Calculated properties

tetragonal SrPbTi2O6 (P4/mmm) was studied in B3LYP, where its calculated electronic band gap equals 3.62 eV. In experiments on Pb0.5Sr0.5TiO3 (alloy), the optical gap is 3.55 eV (film).
Within LAK, I substituting for Se (site 2 of 3) in a sheet of W2Mo2S5Se3 (11.1% I) (remark: doubtful) is found to have an electron affinity (EA) of 3.66 eV.
Within r2SCAN+D3(BJ), a two-dimensional crystal of rhombohedral MoSeTe (R3m) (N = 4 layers) is found to have an average nearest-neighbour interatomic distance of 2.597 Å, a vertical distance between the top and bottom atoms of 23.72 Å and a mean interlayer distance of 6.757 Å.
A two-dimensional crystal of InGaSeTe was studied in PBE0@PBE (remark: doubtful), where its ionization potential (IP) equals 5.58 eV.
rutile-type ruthenium dioxide was studied in DFT-PBE (remark: doubtful: it includes the strain energy of another functional's geometry), where its formation energy per atom equals -1.02 eV atom⁻¹. Experiment gives it a formation enthalpy of -305 kJ/mol.
Within PET-OMat-S (machine-learned potential), orthorhombic WSiO4 (Cmmm) is found to have a mean atomic volume of 10.1 Å^3/atom.
Within DFT-PBE, tetragonal Rb2HfI5Cl (I4mm) is found to have a crystallographic density Dx of 4.251 g/cm^3, an average nearest-neighbour interatomic distance of 3.039 Å, an a of 8.392 Å, a c-axis lattice parameter of 11.31 Å, a mean nearest-neighbour distance of Cl of 2.407 Å and a mean nearest-neighbour distance of I of 2.869 Å.
Within DFT-PBE, the neutral H interstitial (H_{i}) in ε-dititanium nitride (24-atom host supercell) is found to have an average DOS within approximately ±0.4 eV of the Fermi level of 0.493 states/eV per atom.